Calculated properties

Within r²SCAN molecular dynamics, the recoil ejection of O from the surface of (101)-oriented α-cristobalite SiO2 with surface fluorine at an areal density of 4.9 × 10¹⁴ cm⁻² (kick 50° from the outward normal at a random open azimuth to the O atom, which has 2 O-Si bonds to the surface and lies 1.42 Å below the highest atom, 1.63 nm² cell at 0 K, one trajectory after a recoil of 14.05 eV) is found to have a normal kinetic energy of the O atom at 136.83 fs of 0.30 eV and a normal kinetic energy of the O atom at 163.83 fs of 0.30 eV.
An In atom (neighbours O at 2.11, 2.15, 2.17, 2.19 and 2.24 Å; nearest metal Zn at 3.13 Å; 2.07 Å from the defect) with the most spin in its sphere at an O vacancy (charge +1; the missing O was bonded to 3 In and 1 Ga; nearest metals In at 2.1 Å, In at 2.3 Å, Ga at 2.3 Å, In at 2.5 Å and Ga at 3.4 Å) in InGaZnO4 (amorphous) was studied in LAK on r²SCAN geometries (remark: a learned potential made the glass; it may ionize in a larger cell; this form is never the stable one in HSE06), where its s-projected atomic spin population (PAW sphere) equals 0.047 electrons, its p-orbital spin population in the atom's PAW sphere equals 0.022 electrons and its net spin of d character in the atom's projector augmented-wave sphere equals 0.003 electrons.